{"formula": "amorphous SiO₂ with a methylated surface, used as a model of SiOCH, having 2.8 Si-CH₃ and 1.4 OH per square nanometer", "case": "reaction O-[C3H9Si]* + Hf(NMe2)4 → O-Hf(NMe2)3* + [C3H9Si]NMe2 (Hf(NMe2)4 = tetrakis(dimethylamido)hafnium) at a full inhibitor layer of (dimethylamino)trimethylsilane (bound by SiMe3(NMe2) + H* → SiC3H9* + C2H7N; 0.7 per nm²), 1.45 nm² cell, gas at 10 Pa", "xc": "transition-state theory on r2SCAN+rVV10", "remark": "not checked against measurements; an unconfirmed saddle; one patch of a glass that a learned potential made; the slab may have a lower form; with estimated vibrations", "log10 of the net rate per site in s⁻¹, ignoring competing reactions (150 °C)": -13.0, "log10 of the net rate per site in s⁻¹, ignoring competing reactions (250 °C)": -11.5, "log10 of the net rate per site in s⁻¹, ignoring competing reactions (350 °C)": -10.5}
{"formula": "bare TiN(100)", "case": "reaction MoO2Cl2 → MoO2Cl* + Cl* at a full inhibitor layer of CF3COOH (bound by CF3COOH → C2O2F3* + ½ H2; 5.6 per nm²), 1.78 nm² cell, gas at 10 Pa", "xc": "transition-state theory on optB88-vdW//r2SCAN+rVV10", "remark": "not checked against measurements; a higher saddle may lie on the way; its electronic state is in doubt; the product can fall back, so it assumes a further step that takes 1 s; with estimated vibrations", "log10 of the net rate per site in s⁻¹, ignoring competing reactions (250 °C)": -39.5, "log10 of the net rate per site in s⁻¹, ignoring competing reactions (400 °C)": -33.9, "log10 of the net rate per site in s⁻¹, ignoring competing reactions (550 °C)": -30.3}
{"formula": "Ru(0001) with O adatoms occupying 25% of the hcp hollow sites in a (2×2) array", "case": "reaction aniline → C6H6N* + H* (by C-H scission, on the surface's metal atoms), 1.01 nm² cell, gas at 10 Pa", "xc": "transition-state theory on rev-vdW-DF2//r2SCAN+rVV10", "remark": "this method missed its lab check on sticking probabilities; assumes that the H is carried off", "log10 of the net rate per site in s⁻¹, ignoring competing reactions (150 °C)": 1.6, "log10 of the net rate per site in s⁻¹, ignoring competing reactions (250 °C)": 3.4, "log10 of the net rate per site in s⁻¹, ignoring competing reactions (350 °C)": 3.1, "log10 of the net rate per site in s⁻¹, ignoring competing reactions (450 °C)": 2.6}
{"formula": "amorphous Al2O3 with 7.2 OH per nm²", "case": "reaction O-[C3H9Si]* + MoO2Cl2 → O-MoO2Cl* + [C3H9Si]Cl at a full inhibitor layer of hexamethyldisilazane (bound by SiMe3(NHSiMe3) + H* → SiC3H9* + SiC3H11N; 2.7 per nm²), less one molecule per cell,, 1.11 nm² cell, gas at 10 Pa", "xc": "transition-state theory on r2SCAN+rVV10", "remark": "not checked against measurements; one patch of a glass that a learned potential made; the slab has a lower form; with estimated vibrations", "log10 of the net rate per site in s⁻¹, ignoring competing reactions (250 °C)": -4.1, "log10 of the net rate per site in s⁻¹, ignoring competing reactions (400 °C)": -3.5, "log10 of the net rate per site in s⁻¹, ignoring competing reactions (550 °C)": -3.2}
{"formula": "bare W(110)", "case": "reaction Hf(OiPr)4 → C12H27HfO4* + H* (by C-H scission; Hf(OiPr)4 = tetraisopropoxohafnium) at a full inhibitor layer of acetylacetone (enol) (bound by Hacac → C5H7O2* + ½ H2; 2.7 per nm²), 1.48 nm² cell, gas at 10 Pa", "xc": "transition-state theory on optB88-vdW//r2SCAN+rVV10", "remark": "not checked against measurements; assumes that the H is carried off; with estimated vibrations", "log10 of the net rate per site in s⁻¹, ignoring competing reactions (150 °C)": -19.5, "log10 of the net rate per site in s⁻¹, ignoring competing reactions (250 °C)": -17.0, "log10 of the net rate per site in s⁻¹, ignoring competing reactions (350 °C)": -15.3}
{"formula": "a-Si₃N₄ with 4.3 NH₂/nm² and 4.3 NH/nm²", "case": "reaction [C2H3O2]* + RuCp2 → C5H5* + [C2H3O2]Ru(C5H5) (RuCp2 = bis(cyclopentadienyl)ruthenium) at a full inhibitor layer of acetic acid (bound by AcOH + NH2* → C2H3O2* + NH3; 4.3 per nm²), less one molecule per cell,, 1.16 nm² cell, gas at 10 Pa", "xc": "transition-state theory on r2SCAN+rVV10", "remark": "not checked against measurements; from a constrained structure, not a true saddle; its edge-sharing tetrahedra may be unusually reactive; one patch of a glass that a learned potential made; the final products' energy is unknown; the slab has a lower form; with estimated vibrations", "log10 of the net rate per site in s⁻¹, ignoring competing reactions (150 °C)": -48.8, "log10 of the net rate per site in s⁻¹, ignoring competing reactions (250 °C)": -39.6, "log10 of the net rate per site in s⁻¹, ignoring competing reactions (350 °C)": -33.3}
{"formula": "bare copper(111)", "case": "reaction Hf(OtBu)4 → Hf(OtBu)3* + OtBu* (Hf(OtBu)4 = tetrakis(tert-butoxo)hafnium) at a full inhibitor layer of butanethiol (bound by BuSH → C4H9S* + ½ H2; 6.1 per nm²), less one molecule per cell,, 1.48 nm² cell, gas at 10 Pa", "xc": "transition-state theory on optB88-vdW//r2SCAN+rVV10", "remark": "not checked against measurements; a surface atom is drawn up, over an unknown barrier; from a constrained structure, not a true saddle; the final products' energy is unknown; with estimated vibrations", "log10 of the net rate per site in s⁻¹, ignoring competing reactions (150 °C)": -41.5, "log10 of the net rate per site in s⁻¹, ignoring competing reactions (250 °C)": -34.4, "log10 of the net rate per site in s⁻¹, ignoring competing reactions (350 °C)": -29.6}
{"formula": "bare cobalt(0001)", "case": "reaction MoO2Cl2 → MoO2Cl* + Cl* at a full inhibitor layer of acetic acid (bound by AcOH → C2H3O2* + ½ H2; 6.8 per nm²), less one molecule per cell,, 1.47 nm² cell, gas at 10 Pa", "xc": "transition-state theory on optB88-vdW//r2SCAN+rVV10", "remark": "not checked against measurements; the inhibitors move aside, over an unknown barrier; the product can fall back, so it assumes a further step that takes 1 s; with estimated vibrations", "log10 of the net rate per site in s⁻¹, ignoring competing reactions (250 °C)": -0.6, "log10 of the net rate per site in s⁻¹, ignoring competing reactions (400 °C)": -3.4, "log10 of the net rate per site in s⁻¹, ignoring competing reactions (550 °C)": -5.2}
{"formula": "amorphous HfO2 with 6.7 OH per nm²", "case": "reaction O-H* + Ru(EtCp)2 → O-Ru(EtCp)* + EtCpH (Ru(EtCp)2 = bis(ethylcyclopentadienyl)ruthenium) at a full inhibitor layer of (dimethylamino)trimethylsilane (bound by SiMe3(NMe2) + H* → SiC3H9* + C2H7N; 2.5 per nm²), less one molecule per cell,, 1.19 nm² cell, gas at 10 Pa", "xc": "transition-state theory on HSE06-D3(BJ)//r2SCAN+rVV10", "remark": "not checked against measurements; from a constrained structure, not a true saddle; one patch of a glass that a learned potential made; with estimated vibrations", "log10 of the net rate per site in s⁻¹, ignoring competing reactions (150 °C)": -19.8, "log10 of the net rate per site in s⁻¹, ignoring competing reactions (250 °C)": -16.3, "log10 of the net rate per site in s⁻¹, ignoring competing reactions (350 °C)": -14.0}
{"formula": "bare molybdenum(110)", "case": "reaction MoO2Cl2 → MoO2Cl* + Cl* at a full inhibitor layer of trimethylamine (bound by NMe3 → C3H8N* + ½ H2; 3.3 per nm²), less one molecule per cell,, 1.54 nm² cell, gas at 10 Pa", "xc": "transition-state theory on rev-vdW-DF2//r2SCAN+rVV10", "remark": "not checked against measurements; an unconfirmed saddle; its electronic state is in doubt; the product can fall back, so it assumes a further step that takes 1 s; with estimated vibrations", "log10 of the net rate per site in s⁻¹, ignoring competing reactions (250 °C)": 3.7, "log10 of the net rate per site in s⁻¹, ignoring competing reactions (400 °C)": 2.9, "log10 of the net rate per site in s⁻¹, ignoring competing reactions (550 °C)": 2.4}
{"formula": "amorphous Ta₂O₅ with 4.7×10¹⁴ OH/cm²", "case": "reaction O-H* + MoO2Cl2 → O-MoOCl2(OH)* at a full inhibitor layer of aniline (bound by aniline + OH* → C6H6N* + H2O; 3.9 per nm²), less one molecule per cell,, 1.27 nm² cell, gas at 10 Pa", "xc": "transition-state theory on r2SCAN+rVV10", "remark": "not checked against measurements; an unconfirmed saddle; one patch of a glass that a learned potential made; the product can fall back, so it assumes a further step that takes 1 s; the slab has a lower form; with estimated vibrations", "log10 of the net rate per site in s⁻¹, ignoring competing reactions (250 °C)": -6.3, "log10 of the net rate per site in s⁻¹, ignoring competing reactions (400 °C)": -8.0, "log10 of the net rate per site in s⁻¹, ignoring competing reactions (550 °C)": -9.1}